Simulation summary

We ran HSE06 on Ru$_{Ge}$ in tetragonal germanium dioxide (charge +1, spin 3/2, about D2h symmetry, nucleus: Ru with 6 O at 1.91 to 1.94 Å, part of the defect and with the most spin) (remark: not checked against measurements) and found that its ¹⁰¹Ru NQCC (eQV_zz/h) is 59.7 MHz and its quadrupole asymmetry parameter is 0.54.
When a free-standing 1.89 nm thick (001) film of Pt2Si [I4/mmm] (13 atomic layers, both faces Si-terminated, 300 K, current along [010]) is calculated with r²SCAN (remark: not checked against measurements), the ballistic electrical conductance per unit transverse length is 10.6 G₀/nm, the G$_{ballistic}$/A is 0.434 ×10¹⁵ S/m², the ballistic conductance per unit area relative to bulk is 0.873 and the (σ/τ)/(σ/τ)_bulk at equal constant τ is 0.552.
When N$_{O}$-Al$_{Zr}$ in monoclinic zirconia (charge +2, at a 3-fold site of O, C1 symmetry) is calculated with PBEsol at r²SCAN's lattice, the average distance between the defect N atom and 2 neighboring O atoms is 1.430 Å and the average distance between the defect Al atom and 3 neighboring O atoms is 1.874 Å.
We ran r²SCAN on an O atom (bonded to 1 In, 1 Ga and 1 Zn; 2.37 Å from the defect) at an O vacancy (charge 0; the missing O was bonded to 1 In and 2 Ga; nearest metals In at 1.4 Å, Ga at 1.8 Å, Ga at 2.3 Å, In at 3.5 Å and In at 3.5 Å) in amorphous In-Ga-Zn oxide (In:Ga:Zn = 3:1:1) (remark: such values missed their lab check; a learned potential made the glass; it may ionize in a larger cell; the sign means little, as η is near 1) and found that its ¹⁷O quadrupole coupling constant (C_Q) is -3.17 MHz and its η (EFG) is 0.92.
When Be/Ge co-substituted wurtzite AlN with cation-site fractions of 8.33% Be and 8.33% Ge (stress-free, one quasi-random Al40Be4Ge4N48 cell, uniform polarization reversal through the layered hexagonal structure) is calculated with PBEsol (remark: the same calculation in r2SCAN+rVV10 missed its lab check; real films switch at far lower fields), the intrinsic coercive field from max. dE/dP along the path, forward switching is 26.6 MV/cm and the E$_c$ (intrinsic, max. path slope, backward) is 27.2 MV/cm.
When a 4-atom magnesium cluster on the bare (0001) face of β-Si$_3$N$_4$ (lowest form found, unreacted with the surface) is calculated with r²SCAN+rVV10 (remark: this method missed its lab check; the intact adatom is only metastable; the surface is metastable, as it has a lower form), the E$_b$/n relative to isolated adatoms (positive = attractive) is -0.17 eV.
When the band of the O-H stretch of hydrogen-bonded OH bonded to two Hf (the higher in wavenumber of 2 such; one mode per cell) at the reacting site after the step O-H* + SiCl4 → O-SiCl3* + HCl on hydroxylated monoclinic HfO2(-111), with 2.3 terminal OH and 2.3 bridging OH per nm² (1.3 nm² cell) is calculated with rev-vdW-DF2 (remark: not checked against measurements; the product may have lower forms), the absolute IR intensity A per cell (E-field perpendicular to the surface) is 40 km/mol.
We ran r²SCAN+rVV10 on Sr/Ta co-doped orthorhombic Pbcn HfO$_2$ with 6.25% Sr and 12.5% Ta on the cation sites (stress-free, one quasi-random Hf26Ta4Sr2O64 cell) (remark: not checked against measurements) and found that its calculated bandgap (counting any defect levels) is 4.18 eV.
We ran HSE06-D3(BJ)//r²SCAN+rVV10 on the etch step (*O)3Si(OH) + HF(g) → (*O)2SiF(OH) + *OH (HF breaking the Si-O back bond, with a neighbouring group of the surface as the proton's relay) on amorphous SiO$_2$ with a surface OH concentration of 4.1 × 10¹⁴ cm⁻² (at a site where one Si atom starts bonded to O at 1.60, O at 1.63, O at 1.64, O at 1.64 Å, 1.45 nm² cell) (remark: not checked against measurements; one patch of a glass that a learned potential made; one site of one small amorphous model; the surface is metastable, as it has a lower form) and found that its E(product) − E(separated reactants) is 0.25 eV and its reaction energy ΔE = E(product) − E(separated reactants), most favorable site found is -1.56 eV.
When the W/o-Hf$_{0.5}$Zr$_{0.5}$O$_2$/W stack in short circuit ((001)-oriented Pca2_1 film, (110)-oriented metal) (8 cation planes thick, ordered alloy, bcc W strained to fit the film, abrupt single-domain model, polarization counted from cubic fluorite, polarized from bottom to top, with one added O atom between cation planes 4 and 5 from the bottom, one per 79 Å², neutral cell) is calculated with r²SCAN+rVV10 (remark: not checked against measurements), the shortest relaxed distance from the inserted O to a Zr is 2.13 Å, the distance from the added O to the nearest O (after relaxation) is 1.46 Å and the shortest relaxed distance from the inserted O to a Hf is 2.09 Å.
When WCl$_5$_ads + Si(CH$_3$)$_3$_ads → WCl$_4$_ads + SiCl(CH$_3$)$_3$_ads over W(110) is calculated with r²SCAN+rVV10//rev-vdW-DF2 (remark: this method puts whole depositions too far uphill), the reaction energy at infinite separation of the adsorbed species is 0.85 eV.
We ran r²SCAN+rVV10 on the band of the antisymmetric C-H stretch of CH3 bonded to three Mo (the lower in wavenumber of 2 such; one mode per cell) at the reacting site before the step Me* + H* → CH4 (earlier: CH4 dissociates at a bond to H) on clean (110) surface of molybdenum (1.1 nm² cell) (remark: such values missed their lab check in r2SCAN+rVV10) and found that its harmonic wavenumber is 2787 1/cm, its anharmonicity-corrected wavenumber (Morse model) is 2637 1/cm and its ν̃_harm with H replaced by ²H is 2054 1/cm.
When a Zn atom (bonded to 4 O; 2.70 Å from the defect) at an O vacancy (charge 0; the missing O was bonded to 4 Zn; nearest metals Zn at 1.6 Å, Zn at 1.8 Å, Zn at 1.8 Å, Zn at 2.2 Å and Zn at 2.7 Å) in amorphous In-Zn oxide (In:Zn = 1:5) is calculated with LAK on r²SCAN geometries (remark: such values missed their lab check; a learned potential made the glass; it may ionize in a larger cell), the ⁶⁷Zn NQCC (C_Q) is 8.3 MHz.
We ran HSEsol on Mg on Si's site next to interstitial F in 4H-SiC [P63mc] (in its lowest form at each charge) (remark: the spin is unsure; not checked against measurements) and found that its donor level (0/+) above E$_v$ is 0.52 eV, its pressure coefficient of the (+1/0) transition level relative to the valence band maximum is 1 meV/GPa and its linear pressure coefficient of E$_{CBM}$ − ε(+1/0) is 1 meV/GPa.
We ran HSE06 on Pd$_{Cd}$ in zinc blende cadmium telluride (net spin 2 μB at charge 0 and 1 μB at charge -1) and found that its acceptor ionization energy (−/0) is 0.75 eV and its acceptor level (−/0) below E$_c$ is 0.77 eV.
When C on Ge's site next to S on Ge's site in diamond-cubic Ge [Fd-3m] (at the measured lattice, charge 0, C3v symmetry, local vibrational mode: the highest of 2, 2-fold degenerate) is calculated with PBEsol, the harmonic frequency calculated in the 64-atom host supercell with one k-point is 678 1/cm.
We ran RPBE//rev-vdW-DF2 on BH$_3$* → BH$_2$* + H* on Rh(211) precovered with 10.3 B/nm² (1.07 nm² cell) and found that its activation energy (E$_a$) relative to the adsorbed reactant state is 0.24 eV, its reverse activation barrier from the separately adsorbed products is 0.67 eV, its transition-state energy relative to the gas-phase reactant is -1.71 eV and its ΔE$_{TS}$ relative to the clean surface (gas-phase reference for both) is 0.30 eV.
We ran HSE06 ΔSCF on HSE06+D3(BJ) geometries on an O atom (bonded to 3 Hf at 2.04 to 2.51 Å; 1.9 Å from the defect's centre; 2.8 Å into the amorphous HfO2 from the interface) at an O vacancy (charge +2; 2.1 Å into the amorphous HfO2 from the interface) in a stack of amorphous HfO2 on monolayer WS2 (remark: atoms' shifts narrowly missed their lab check; one small model of the interface; includes a wider rearrangement of the stack) and found that its O 1s CLS vs. the same atom with the defect absent is 0.50 eV.
When interstitial H in amorphous In-Ti oxide (In:Ti = 5:1) (155-atom sample no. 5) is calculated with DD-PBE0 (remark: a learned potential made the glass; not checked against measurements), the energy below the CB edge at which the formation energies of the most stable +1 site and the most stable -1 site cross (hydride only for charge -1) is -0.63 eV and the energy separation E$_C$ − E$_T$ for the +1/-1 transition between the lowest-energy sites of the two charge states is -0.27 eV.
When NbCl$_5$ on H-terminated Si(111), all top-layer Si dangling bonds capped by H (coverage 0.87 per nm², intact) is calculated with r²SCAN+rVV10, the deformation energy of the substrate is 0.04 eV, the adsorbate strain energy (distortion/interaction analysis) is 0.14 eV, the interaction term of the adsorption energy, with adsorbate and surface in their deformed geometries is -0.56 eV, the nonlocal vdW term of the adsorption energy is -0.37 eV, the ΔZPE_ads is 0.01 eV and the maximum adsorbate vibrational wavenumber (harmonic approximation) is 435 1/cm.
We ran r²SCAN on a Ge3≡Ge• dangling bond near the GeO$_2$/Ge(111) interface (1.0 Å into the Ge from interface 1, total charge 0, reaction: Ge• + H2 → Ge-H + H) (remark: one path at one site in one model; the released atom ends up bonded, not free; may include a change elsewhere in the stack; the reactants have a lower arrangement; only H's modes are counted; not checked against measurements) and found that its zero-point energy correction to the forward activation energy, with hydrogen is -0.106 eV, its zero-point energy contribution to the forward reaction barrier for deuterium is -0.075 eV, its change in reverse barrier height due to zero-point energy, H case is -0.110 eV, its ZPE correction to the reverse activation energy (D) is -0.078 eV, its reaction ZPE change, products minus reactants, with ¹H is 0.004 eV and its ZPE correction to the reaction energy (D) is 0.003 eV.
When C$_{Hf}$ in 1T-hafnium disulfide [P$\bar{3}$m1, no. 164] is calculated with r²SCAN+rVV10 with HSE06 band edges (remark: a further charge may be stable), the lowest charge state that is stable is -2 e.
We ran r²SCAN on C-substituted cubic BN (F-43m) ([C] = 2.7×10²¹ cm⁻³, 3.12% of N sites) (periodic array of neutral dopants, at the undoped r2SCAN lattice, site symmetry -43m, no spin-orbit coupling) (remark: not checked against measurements; another form is close in energy, and other methods may prefer it) and found that its valence band maximum relative to the Fermi level is 0.259 eV and its E$_C$ − E$_F$ is 5.006 eV.
When an O atom (bonded to 1 H at 1.00 Å and 3 Hf at 2.17 to 2.31 Å; bonded to the added H; 3.3 Å into the amorphous HfO2 from the interface) at an O vacancy with added 2 H (charge +4; 1.0 Å into the amorphous HfO2 from the interface) in a stack of bilayer of a-HfO$_2$ on top of a-InGa$_3$Zn$_2$O$_8$ is calculated with r²SCAN ΔSCF on HSE06 geometries (remark: atoms' shifts narrowly missed their lab check; one small model of the interface; includes a wider rearrangement of the stack; the passivant doesn't stay bonded at the defect), the O 1s CLS vs. the same atom with the defect absent is 1.91 eV.